DFT results

With DFT (r2SCAN), we obtain for an O atom (bonded to 1 In, 1 Ga and 1 Zn; 2.92 Å from the defect) at an O vacancy holding one H (charge -1; as H on metal; the missing O was bonded to 2 In and 1 Zn; nearest metals In at 1.9 Å, Zn at 2.2 Å, In at 2.2 Å, Ga at 3.3 Å and Ga at 3.6 Å) in amorphous InGaZnO4 (a-InGaZnO4) (remark: not checked against measurements; a learned potential made the glass; it may ionize in a larger cell; metals trap two of the electrons, and in HSE06 such forms are almost never as stable as charge +1; includes a lasting rearrangement of the glass; without the cell's charged background, about 0.2 eV higher per unit of positive charge; with the core hole its sign may differ) an initial-state O 1s binding energy relative to the average for oxygen in the defect-free film of -0.32 eV and an initial-state oxygen 1s core-electron binding energy minus that of the same atom without the defect of 0.17 eV.

Calculations on an N atom (bonded to 2 C, and to Si of the surface) of intact adsorbed 1,2,4-triazole on dehydrated amorphous SiO2 with strained, exposed Si sites and 1.4 free OH/nm² (coverage 0.69 per nm²) with r²SCAN+rVV10 (remark: one small patch, and a learned potential made the glass; the surface is metastable, as it has a lower form) yield a d_min(N–C) of 1.33 Å, a longest N-C bond distance of 1.37 Å, a nitrogen–silicon bond distance to the surface of 1.88 Å and a vertical distance above the highest heavy atom of the adsorbate-free surface of 0.2 Å.